{"formula": "monoclinic β-Ga₂O₃ (C2/m) with 2.78% of the O atoms replaced by F (1.6×10²¹ cm⁻³)", "case": "periodic array of neutral dopants, site beside 3 Ga (1 of them tetrahedral), at the undoped r2SCAN lattice, site symmetry m, no spin-orbit coupling", "xc": "LAK on r2SCAN geometries", "remark": "not checked against measurements; another form is close in energy, and other methods may prefer it", "free-electron-to-donor ratio n/N_D": 1}
{"formula": "neutral Sc atom interacting with a neutral Te atom in vacuum", "case": "lowest electronic state found, classical scattering by the repulsive part of the potential, by centre-of-mass energy", "xc": "scalar-relativistic Hartree-Fock", "remark": "not checked against measurements", "elastic momentum-transfer cross section Q_m at 100 eV [Å²]": 5.00, "elastic momentum-transfer cross section Q_m at 300 eV [Å²]": 2.95, "elastic momentum-transfer cross section Q_m at 1000 eV [Å²]": 1.47, "elastic momentum-transfer cross section Q_m at 3000 eV [Å²]": 0.739}
{"formula": "Mg_2 on single-layer WSe₂", "case": "lowest form found, unreacted with the surface", "xc": "DFT-PBEsol", "remark": "the same calculation in r2SCAN+rVV10 missed its lab check", "binding energy per atom relative to isolated adatoms (positive = bound) [eV]": 0.18, "energy to remove one atom from the cluster as an isolated adatom [eV]": 0.36, "ΔE per atom relative to bulk metal [eV]": 1.23, "cluster binding energy per atom with respect to atoms in vacuum (> 0 if bound) [eV]": 0.48}
{"formula": "(0001) surface of fluorinated α-Al₂O₃, 15.3 F atoms/nm²", "case": "reaction AlBr* + F* + SiBr4(g) → AlBr2* + SiFBr3(g) at a top Al atom (originally bonded to 3 O and 3 F), 1.37 nm² cell", "xc": "ωB97M-V//r2SCAN+rVV10", "remark": "not checked against measurements; a state may be metastable", "reaction energy for uptake of the ligand [eV]": 1.14}
{"formula": "gaseous SbF2Br", "case": "name: bromodifluoroantimony", "xc": "ωB97M-V//ωB97X-D3(BJ)", "change in cation energy upon geometry optimization from the neutral structure [eV]": -0.33, "change in anion energy upon geometry optimization from the neutral structure [eV]": -1.39}
{"formula": "amorphous InGaZnO₄", "case": "Zn atom (bonded to 6 O at 1.95 to 2.27 Å), defect-free, quenched sample 7", "xc": "HSE06 on r2SCAN geometries", "remark": "such values missed their lab check; a learned potential made the glass", "⁶⁷Zn C_Q [MHz]": -19.3}
{"formula": "YF3(010)", "case": "reaction Y(acac)2* + F* → Y vacancy + YF(acac)2(g) at a top Y atom (originally bonded to 8 F), 1.66 nm² cell", "xc": "r2SCAN+rVV10", "remark": "not checked against measurements; a state may be metastable", "energy change on desorption of the etch product [eV]": 5.35}
{"formula": "single Nb atom on free-standing graphene with a C monovacancy whose 3 edge atoms are substituted by N", "case": "at the transition state for passing through", "xc": "r2SCAN+rVV10", "remark": "the saddle is unconfirmed", "out-of-plane distance from the centre plane of the sheet [Å]": 1.00, "net atomic charge of Nb from Bader analysis [e]": 1.70, "Hirshfeld spin population of Nb, N↑ − N↓ [μB]": 1.12, "spin moment of the whole cell (N↑ − N↓) [μB]": 0.05, "shortest niobium–nitrogen distance [Å]": 1.88, "shortest niobium–carbon distance [Å]": 2.33}
{"formula": "amorphous HfO₂/amorphous InGaZn₄O₇ heterostructure", "case": "Hf atom (bonded to 5 O at 2.02 to 2.42 Å and 1 N at 2.16 Å; bonded to the added N; 0.3 Å into the amorphous HfO2 from the interface) at an O vacancy with added NH (charge 0; 1.2 Å into the amorphous InGaZn4O7 from the interface) in a stack", "xc": "r2SCAN ΔSCF on HSE06 geometries", "remark": "atoms' shifts narrowly missed their lab check; one small model of the interface; the frozen core made Hf's shifts 21% too large in test molecules", "Hf 4f chemical shift from the average binding energy in the bulk-like region of the amorphous HfO₂ in the absence of the defect [eV]": -0.08}
{"formula": "N-substituted SiGe (F-43m, 0.926% N occupancy on the Si site, 2.2×10²⁰ cm⁻³)", "case": "ordered alloy, periodic array of neutral dopants, at the undoped r2SCAN lattice, no spin-orbit coupling", "xc": "DFT (r2SCAN)", "remark": "not checked against measurements", "valence-band shift ΔE_v relative to the undoped crystal, aligned at the host cores [eV]": -0.017, "remaining spectral weight at the top of the valence band [%]": 97, "nitrogen character of the valence band edge [%]": 0.6, "E_v(minority spin) − E_v(majority spin) [eV]": 0.002, "ΔE_CBM (doped minus undoped, host cores aligned) [eV]": 0.017, "spectral weight P_Km(k) of the conduction band edge state [%]": 93}
{"formula": "a-SiO₂ (4.1 OH/nm²)", "case": "reaction [C6H4N3]* + Hf(NMe2)4 → NMe2* + [C6H4N3]Hf(NMe2)3 (Hf(NMe2)4 = tetrakis(dimethylamido)hafnium) at a full inhibitor layer of benzotriazole (bound by benzotriazole + OH* → C6H4N3* + H2O; 2.1 per nm²), 1.45 nm² cell, gas at 10 Pa", "xc": "transition-state theory on rev-vdW-DF2//r2SCAN+rVV10", "remark": "not checked against measurements; an unconfirmed saddle; one patch of a glass that a learned potential made; the slab has a lower form; with estimated vibrations", "log10 of the forward rate constant from the adsorbed state (s⁻¹) at 250 °C": 0.8}
{"formula": "cuprite cuprous oxide", "case": "chlorine-for-oxygen substitution next to interstitial hydrogen, in its lowest form at each charge", "xc": "hybrid DFT (HSE06)", "remark": "not checked against measurements", "relaxation volume for q = -1, E_F at the VBM [Å³]": 1.5, "trace of the relaxation volume tensor for q = -1, E_F at the CBM [Å³]": -2.3}
{"formula": "pristine molybdenum (110) substrate", "case": "N atom (in C6H16NSi; bonded to 2 C and Si) of reacted SiH3(NiPr2) (split into C6H16NSi (on Mo) and H (on Mo)), coverage 0.89 per nm²", "xc": "RPBE ΔSCF on r2SCAN+rVV10 geometries", "remark": "not checked against measurements; other products may be lower", "chemical shift of the nitrogen 1s binding energy relative to nitrogen bound to 2 C and Si in SiH₃(NiPr₂) vapour, after adding the work function that the surface has before adsorption [eV]": -1.14}
{"formula": "amorphous Si₃N₄ with surface densities of 4.3 NH₂ and 4.3 NH per nm²", "case": "(cyclopentadienyl)tris(dimethylamido)hafnium adsorbed on a full inhibitor layer of benzotriazole (bound by benzotriazole + NH2* → C6H4N3* + NH3; 3.4 per nm²), less one molecule per cell,, 1.16 nm² cell, gas at 10 Pa", "xc": "transition-state theory on rev-vdW-DF2//r2SCAN+rVV10", "remark": "not checked against measurements; one patch of a glass that a learned potential made; the slab has a lower form; with estimated vibrations", "lg θ_eq for molecular adsorption at 250 °C, with no reactions considered": -8.3}
{"formula": "bare TiN(100) slab", "case": "reaction [C5H4N]* + Ru(dmbd)(CO)3 → [C5H4N]Ru(dmbd)(CO)2* + CO (Ru(dmbd)(CO)3 = tricarbonyl(2,3-dimethylbutadiene)ruthenium) at a full inhibitor layer of pyridine (bound by pyridine → C5H4N* + ½ H2; 4.5 per nm²), less one molecule per cell,, 1.78 nm² cell, gas at 10 Pa", "xc": "transition-state theory on rev-vdW-DF2//r2SCAN+rVV10", "remark": "not checked against measurements; from a constrained structure, not a true saddle; its electronic state is in doubt; with estimated vibrations", "log10 of the forward rate constant from the adsorbed state (s⁻¹) at 250 °C": -29.0}
{"formula": "outward transport of carbon atoms at the IrSi (011) facet terminated by silicon", "case": "axes b < a < c, 1.3 C atoms/nm², from its most stable site up to 2.15 Å deep to that on the surface", "xc": "rev-vdW-DF2 + harmonic transition-state theory", "remark": "not checked against measurements; a whole plane shifted sideways, so it may depend on the slab's size", "common logarithm of the first-order rate constant (s⁻¹) at 200 °C": 4.9, "common logarithm of the first-order rate constant (s⁻¹) at 300 °C": 6.4, "common logarithm of the first-order rate constant (s⁻¹) at 400 °C": 7.4}